Computed values

1. Sn(PO4)F (Pnma): r²SCAN volume 12.8 Å³/atom
2. MgNb2O4 (Pbcm): r²SCAN volume 11.3 Å³/atom